DFT results

- polycrystalline fluorite CoSi2 interconnect line with no liner, AR = 2 (depth/width), T = 295 K, fully diffuse walls (p = 0), grain size equal to line width: r2SCAN + a Boltzmann-Landauer line model (remark: not checked against measurements; some of the line model's inputs missed their lab checks; the grain boundaries' resistance may not be converged; a grain boundary is taken without spin, though a magnetic state lies lower; the grain boundaries' resistance may depend on the cell) resistivity including size effects at 8 nm trench width 46.5 uOhm cm, resistivity including size effects at 10 nm trench width 38.9 uOhm cm, resistivity including size effects at 15 nm trench width 28.7 uOhm cm, resistivity including size effects at 20 nm trench width 23.7 uOhm cm, resistivity including size effects at 50 nm trench width 14.6 uOhm cm